Ta2NbCo2 in P4/mbm / GGA-PBE / unit cell dimension a 7.159 Å / cell length c 2.961 Å
Mg2ZnO3 in #164, (0001) plane strained biaxially by +2.4% / DFT-LDA / unit cell dimension a 3.034 Å / cell length c 7.125 Å / theoretical density 4.736 g/cm³ / average distance from each atom to its closest neighbor 2.108 Å / smallest first-neighbour distance of magnesium 2.100 Å / longest Mg bond length in the first coordination shell 2.117 Å
AgIn4AuSn4 in C2, on the lattice of CuIn4AuSn4 / GGA-PBEsol / near-Fermi-level density of states (DOS, window half-width ≈ 0.2 eV) 0.410 states/eV per atom
RuCoPt2Si8 in #99 / MACE-MPA-0 (machine-learned potential) / G_VRH 15.28 GPa / aggregate Young's modulus Y (VRH) 44.32 GPa / single-crystal elastic constant C11 178.2 GPa / single-crystal elastic constant C12 111.8 GPa / single-crystal elastic constant C13 149.3 GPa / single-crystal elastic constant C33 184.4 GPa
inverse spinel MgGa2O4 in #74 / r²SCAN (remark: doubtful: it includes the strain energy of another functional's geometry) / relative energy E_rel (reference: R3m structure) -26.83 meV atom⁻¹
ReMn2Sn in Fm-3m / DFT-LDA (remark: doubtful) / atomic volume 13.2 Å^3/atom
ordered Hf0.5Zr0.5O2 in #65 / GGA-PBE (remark: without LO-TO splitting) / top zone-centre optical mode 763 cm-1
Ba2ZrSnO6 in #123, uniaxially strained by +1% along [100] / r²SCAN / cell length c 8.283 Å / theoretical density 6.603 g/cm³ / average distance from each atom to its closest neighbor 2.246 Å / smallest first-neighbour distance of barium 2.918 Å / longest Ba bond length in the first coordination shell 2.979 Å / ⟨ε⊥⟩ -0.217 %
Pb6S5Se in #164 / MACE-MPA-0 (machine-learned potential) / compression modulus 49 GPa
HfTa4W2C7 in R3m, -0.75% biaxial strain in the (0001) plane / r²SCAN / lattice strain Δd/d0 of the (0001) planes 0.642 %
TiSb in #194, input structure: wurtzite (B4) / GGA-PBE / near-Fermi-level density of states (DOS, window half-width ≈ 0.2 eV) 1.400 states/eV per atom / Fermi-surface average of vF 2.092 10⁵ m/s / relative energy E_rel (reference: P63/mmc structure) 363.6 meV atom⁻¹
cubic spinel Mn3O4 in #227 / GGA-PBEsol / near-Fermi-level density of states (DOS, window half-width ≈ 0.4 eV) 0.669 states/eV per atom / spin polarisation of the electronic states near the Fermi level 61.74 % / maximum atom-resolved spin moment 3.972 μ_B [experimental value: Mn3O4 (hausmannite, I41/amd): ordered moment = 3.64 μB (for Mn, 4.7 K, octahedral B site)]
LuOs3B2 in #191, (10-10) plane strained biaxially by +0.8% / r²SCAN / near-Fermi-level density of states (DOS, window half-width ≈ 0.2 eV) 0.509 states/eV per atom / E_strain 2.293 meV atom⁻¹ / average in-plane stress (tensile positive) 3.442 GPa
Fe2HfTiO6 in R3 / r²SCAN / magnetic moment per atom 0.31 μB/atom
ordered TaW0.25Mo0.75N2 in #12, (010) plane strained biaxially by +2.25% / r²SCAN / atomic volume 10.7 Å^3/atom
zinc-blende CdSe in F-43m, on the lattice of CdS / GGA-PBE / calculated band gap 0.76 eV [experimental value: unstrained CdSe (sphalerite, F-43m): band gap = 1.7 eV (300 K, direct)]